DFT (r2SCAN) gives Mg2NbPd3 (space group P4/mmm) an absorptive part of the interband relative permittivity at 0.5 eV of 69, an absorptive part of the interband relative permittivity at 0.75 eV of 53, an absorptive part of the interband relative permittivity at 1 eV of 41, an absorptive part of the interband relative permittivity at 1.25 eV of 30, an absorptive part of the interband relative permittivity at 1.5 eV of 27 and an absorptive part of the interband relative permittivity at 2 eV of 15. DFT (r2SCAN) gives Sr₃In₂Sn₄ (space group C2/m, no. 12) an absorptive part of the interband relative permittivity at 3 eV of 18 and an absorptive part of the interband relative permittivity at 5 eV of 4.9. r2SCAN+rVV10 predicts that Sr₄Zn₃Sb₈ (space group I4̄2m, no. 121) has an absorptive part of the interband relative permittivity at 3 eV of 10 and an absorptive part of the interband relative permittivity at 5 eV of 8.5. DFT (r2SCAN) predicts that Ag₆Zn (space group R3̄m, no. 166) has an absorptive part of the interband relative permittivity at 3 eV of 0.40 and an absorptive part of the interband relative permittivity at 5 eV of 3.7. DFT (r2SCAN) predicts that ZrNb3Ru4 (space group Pmmm) has an absorptive part of the interband relative permittivity at 0.5 eV of 84, an absorptive part of the interband relative permittivity at 0.75 eV of 40, an absorptive part of the interband relative permittivity at 1 eV of 26, an absorptive part of the interband relative permittivity at 1.25 eV of 21, an absorptive part of the interband relative permittivity at 1.5 eV of 20 and an absorptive part of the interband relative permittivity at 2 eV of 23. DFT (r2SCAN) gives TiTaMn2 (space group P4/mmm) an absorptive part of the interband relative permittivity at 3 eV of 30 and an absorptive part of the interband relative permittivity at 5 eV of 18. DFT (r2SCAN) predicts that SrCaMg₂In₄ (space group R3̄m, no. 166) has an absorptive part of the interband relative permittivity at 0.5 eV of 41, an absorptive part of the interband relative permittivity at 0.75 eV of 30, an absorptive part of the interband relative permittivity at 1 eV of 49, an absorptive part of the interband relative permittivity at 1.25 eV of 46, an absorptive part of the interband relative permittivity at 1.5 eV of 32 and an absorptive part of the interband relative permittivity at 2 eV of 25. DFT (r2SCAN) predicts that Y2Pt3GaSi4 (space group P-4m2) has an absorptive part of the interband relative permittivity at 0.5 eV of 48, an absorptive part of the interband relative permittivity at 0.75 eV of 31, an absorptive part of the interband relative permittivity at 1 eV of 20, an absorptive part of the interband relative permittivity at 1.25 eV of 15, an absorptive part of the interband relative permittivity at 1.5 eV of 14 and an absorptive part of the interband relative permittivity at 2 eV of 16. DFT (r2SCAN) predicts that Pd₃Al (space group I4/mcm, no. 140) has an absorptive part of the interband relative permittivity at 3 eV of 10 and an absorptive part of the interband relative permittivity at 5 eV of 6.5. DFT (r2SCAN) predicts that NdRh₄B₄ (space group P4₂/nmc, no. 137) has an absorptive part of the interband relative permittivity at 0.5 eV of 52, an absorptive part of the interband relative permittivity at 0.75 eV of 38, an absorptive part of the interband relative permittivity at 1 eV of 27, an absorptive part of the interband relative permittivity at 1.25 eV of 31, an absorptive part of the interband relative permittivity at 1.5 eV of 28 and an absorptive part of the interband relative permittivity at 2 eV of 19. DFT (r2SCAN) predicts that Hf₃Ni₇As₄ (space group C2/m, no. 12) has an absorptive part of the interband relative permittivity at 0.5 eV of 52, an absorptive part of the interband relative permittivity at 0.75 eV of 35, an absorptive part of the interband relative permittivity at 1 eV of 27, an absorptive part of the interband relative permittivity at 1.25 eV of 26, an absorptive part of the interband relative permittivity at 1.5 eV of 24 and an absorptive part of the interband relative permittivity at 2 eV of 20. DFT (r2SCAN) gives HoMg₂Cu₉ (space group P6₃/mmc, no. 194) an absorptive part of the interband relative permittivity at 0.5 eV of 162, an absorptive part of the interband relative permittivity at 0.75 eV of 77, an absorptive part of the interband relative permittivity at 1 eV of 40, an absorptive part of the interband relative permittivity at 1.25 eV of 21, an absorptive part of the interband relative permittivity at 1.5 eV of 12 and an absorptive part of the interband relative permittivity at 2 eV of 8.1. DFT (r2SCAN) gives Ti₂VPdN (space group P4/mmm, no. 123) an absorptive part of the interband relative permittivity at 0.5 eV of 34, an absorptive part of the interband relative permittivity at 0.75 eV of 31, an absorptive part of the interband relative permittivity at 1 eV of 28, an absorptive part of the interband relative permittivity at 1.25 eV of 29, an absorptive part of the interband relative permittivity at 1.5 eV of 28 and an absorptive part of the interband relative permittivity at 2 eV of 25. DFT (r2SCAN) predicts that ordered Hf₁.₅Zr₀.₅Al (space group Fmm2, no. 42) has an absorptive part of the interband relative permittivity at 0.5 eV of 52, an absorptive part of the interband relative permittivity at 0.75 eV of 34, an absorptive part of the interband relative permittivity at 1 eV of 30, an absorptive part of the interband relative permittivity at 1.25 eV of 21, an absorptive part of the interband relative permittivity at 1.5 eV of 18 and an absorptive part of the interband relative permittivity at 2 eV of 16. DFT (r2SCAN) gives Pd2AuAl2 (space group Cmc21) an absorptive part of the interband relative permittivity at 0.5 eV of 69, an absorptive part of the interband relative permittivity at 0.75 eV of 53, an absorptive part of the interband relative permittivity at 1 eV of 36, an absorptive part of the interband relative permittivity at 1.25 eV of 18, an absorptive part of the interband relative permittivity at 1.5 eV of 14 and an absorptive part of the interband relative permittivity at 2 eV of 10. DFT (r2SCAN) gives AuSi (space group Cmcm) an absorptive part of the interband relative permittivity at 3 eV of 18 and an absorptive part of the interband relative permittivity at 5 eV of 7.4. DFT (r2SCAN) predicts that NiAuSe₂ (space group P6₃/mmc, no. 194) has an absorptive part of the interband relative permittivity at 0.5 eV of 8.7, an absorptive part of the interband relative permittivity at 0.75 eV of 6.4, an absorptive part of the interband relative permittivity at 1 eV of 18, an absorptive part of the interband relative permittivity at 1.25 eV of 25, an absorptive part of the interband relative permittivity at 1.5 eV of 12 and an absorptive part of the interband relative permittivity at 2 eV of 10. DFT (r2SCAN) predicts that ordered NiTe₀.₅Se₀.₅ (space group Cm, no. 8) has an absorptive part of the interband relative permittivity at 0.5 eV of 71, an absorptive part of the interband relative permittivity at 0.75 eV of 53, an absorptive part of the interband relative permittivity at 1 eV of 43, an absorptive part of the interband relative permittivity at 1.25 eV of 32, an absorptive part of the interband relative permittivity at 1.5 eV of 20 and an absorptive part of the interband relative permittivity at 2 eV of 10. DFT (r2SCAN) gives Cu2Au2Sb (space group P4/mbm) an absorptive part of the interband relative permittivity at 0.5 eV of 47, an absorptive part of the interband relative permittivity at 0.75 eV of 52, an absorptive part of the interband relative permittivity at 1 eV of 57, an absorptive part of the interband relative permittivity at 1.25 eV of 50, an absorptive part of the interband relative permittivity at 1.5 eV of 36 and an absorptive part of the interband relative permittivity at 2 eV of 20. DFT (r2SCAN) predicts that Nb₇B₆C₃ (space group Cmmm, no. 65) has an absorptive part of the interband relative permittivity at 3 eV of 16 and an absorptive part of the interband relative permittivity at 5 eV of 12. DFT (r2SCAN) gives La₄NiPt₃ (space group Pmm2, no. 25) an absorptive part of the interband relative permittivity at 3 eV of 13 and an absorptive part of the interband relative permittivity at 5 eV of 8.1. DFT (r2SCAN) gives Y₈PtSe₃S₄ (space group R3̄m, no. 166) an absorptive part of the interband relative permittivity at 3 eV of 3.0 and an absorptive part of the interband relative permittivity at 5 eV of 5.6. DFT (r2SCAN) predicts that Y₂IrP (space group Amm2, no. 38) has an absorptive part of the interband relative permittivity at 0.5 eV of 17, an absorptive part of the interband relative permittivity at 0.75 eV of 29, an absorptive part of the interband relative permittivity at 1 eV of 31, an absorptive part of the interband relative permittivity at 1.25 eV of 25, an absorptive part of the interband relative permittivity at 1.5 eV of 16 and an absorptive part of the interband relative permittivity at 2 eV of 18. DFT (r2SCAN) gives LaRh₂ZnSi (space group P4/nmm, no. 129) an absorptive part of the interband relative permittivity at 3 eV of 18 and an absorptive part of the interband relative permittivity at 5 eV of 6.4.